{"formula": "(Y,V)-codoped HfO2 in the non-polar Pbcn phase, with Y on 6.25% and V on 6.25% of cation sites", "case": "stress-free, one quasi-random Hf28Y2V2O64 cell", "xc": "r²SCAN+rVV10", "effective number of nearest neighbors of O": 2.7, "average bond distance of O to its bonded neighbors [Å]": 2.052}
{"formula": "clean Al(111)", "case": "band of the Al-Cl stretch of Cl bonded to Al (one mode per cell) at the reacting site after the step MoCl5 → MoCl4* + Cl*, 1.1 nm² cell", "xc": "r²SCAN+rVV10", "remark": "the product may have lower forms", "average interatomic distance in the bonds that stretch [Å]": 2.170, "Cartesian force constant of the bonded pair projected onto the bond axis [eV/Å²]": 10.2}
{"formula": "B4C", "sg": "Cm", "case": "Te on C's site, on the 2a site with 6 B neighbours at a mean 1.74 Å", "xc": "G₀W₀@r²SCAN + r²SCAN relaxation energies", "remark": "an unsure finite-size correction; the host's gap may be too narrow; not converged with the cell's size; not checked against measurements", "transition level ε(2+/0) measured from the VBM [eV]": 2.15}
{"formula": "amorphous indium gallium oxide with an atomic In:Ga ratio of 2:1", "case": "O atom (bonded to 1 In and 2 Ga; to 2 In and 2 Ga without the defect; 3.51 Å from the defect) at interstitial H (charge -1; as a hydroxyl; nearest metals Ga at 2.5 Å, In at 2.5 Å, In at 2.9 Å, In at 2.9 Å and Ga at 2.9 Å)", "xc": "HSE06 on r²SCAN geometries", "remark": "such values missed their lab check; a learned potential made the glass; metals trap two of the electrons, and in HSE06 such forms are almost never as stable as charge +1; includes a lasting rearrangement of the glass", "nuclear quadrupole coupling constant C_Q of ¹⁷O [MHz]": 5.26}
{"formula": "cubic Y2O3", "sg": "Ia-3", "case": "Bi on Y's site, charge -3, spin 1/2, on the Y site with 6 O at a mean 2.28 Å, about C1 symmetry, nucleus: O with 3 Y at 2.10 to 2.27 Å, 3.2 Å from the atom with the most spin", "xc": "HSE06 hybrid DFT", "remark": "this charge is never the stable one", "l = 1 component of the spin population in the atom's PAW sphere [electrons]": 0.019}
{"formula": "*SiICH2CHCH2 decomposition to *CH2CHCH2 + *SiI over the Ni/Si-terminated (010) facet of NiSi (lattice constants b < a < c)", "xc": "RPBE//rev-vdW-DF2", "remark": "not checked against measurements", "reaction energy relative to isolated adsorbed species, without coadsorbate interactions [eV]": -0.19}
{"formula": "wurtzite AlN", "sg": "P63mc", "case": "Ag on the Al site, charge 0, spin 1, about C1 symmetry, nucleus: Al with 4 N at 1.88 to 1.90 Å, 4.59 Å from the atom with the most spin", "xc": "HSE06 hybrid DFT", "remark": "the isotropic part lacks core polarization", "²⁷Al Fermi contact coupling A_iso [MHz]": -7.48, "²⁷Al anisotropic hyperfine constant b (A∥ = a + 2b) [MHz]": 0.35}
{"formula": "uncoated TiN(100) substrate", "case": "ordered monolayer of the thiol C7H8S (R-SH → RS* + ½ H2, R = benzyl), 3.74 molecules per nm², 1 per cell", "xc": "optB88-vdW on rev-vdW-DF2 geometries", "remark": "not checked against measurements; noisy by about 0.05 eV", "work function of the bare surface [eV]": 3.20}
{"formula": "MoOCl3 on C2H5/Mo(110) at a precoverage of 3.6 C2H5/nm²", "case": "1.12 nm² cell", "xc": "optB88-vdW//rev-vdW-DF2", "remark": "the same calculation in rev-vdW-DF2 missed its lab check on clean surfaces; it may split as it lands", "E_ads (negative if bound) [eV]": -4.53}
{"formula": "cubic GaAs", "case": "interstitial Ti atom, charge +1, spin 3/2, about Td symmetry, nucleus: Ga with 4 As at 2.45 to 2.46 Å, 4.71 Å from the atom with the most spin, mean of 12 alike", "xc": "HSE06 hybrid DFT", "remark": "the isotropic part lacks core polarization", "isotropic hyperfine parameter a(⁶⁹Ga) [MHz]": 7.85, "b(⁶⁹Ga) (axial hf term, A∥ = a + 2b) [MHz]": 0.33}
{"formula": "periclase (MgO)", "case": "Bi on the Mg site, charge +3, no free-carrier scattering, 1e20 defects/cm³", "xc": "HSE06 (partly with r²SCAN force constants) + T-matrix and Boltzmann transport", "remark": "the same calculation in r2SCAN missed its lab check on dopants that give free carriers; the defect's scattering is probably a little low", "lattice contribution to the thermal conductivity at 200 K [W/m·K]": 42.6, "lattice contribution to the thermal conductivity at 400 K [W/m·K]": 26.3, "lattice contribution to the thermal conductivity at 600 K [W/m·K]": 18.4}
{"formula": "amorphous multicomponent oxide with In, Ga and Zn cations in a mole ratio of 3:1:1", "case": "In atom (bonded to 7 O at 2.13 to 2.62 Å), defect-free, quenched sample 7", "xc": "LAK on r²SCAN geometries", "remark": "such values missed their lab check, which had only other elements; a learned potential made the glass", "¹¹⁵In quadrupolar coupling constant C_Q [MHz]": -171}